Calculations on W on Hf's site next to a vacancy of O in monoclinic HfO2 (space group P21/c) (on the O site with 3 Hf neighbours at a mean 2.08 Å, net spin 2 μB at charge -2 and 1 μB at charge -3) with DD-r2SCAN (remark: the spin is unsure; such barriers missed their lab check, and real ones can be far lower) yield a classical capture barrier from the configuration-coordinate curves (electron capture at charge -2) of 0.01 eV and a Marcus capture barrier (electron capture at charge -2) of 0.01 eV. Calculations on S on the N site next to Sn on the Ga site in wurtzite GaN (space group P6_3mc) (M_tot = 0 μ_B at q = +2, M_tot = 1 μ_B at q = +1, metastable state at q = +2) with r2SCAN (remark: the pair isn't bound at some charges; from an extrapolated curve; such barriers missed their lab check, and real ones can be far lower) yield a classical capture barrier from the configuration-coordinate curves (electron capture at charge +2) of 0.16 eV, a Marcus capture barrier (electron capture at charge +2) of 0.17 eV and a Marcus capture barrier (hole capture at charge +1) of 0.89 eV.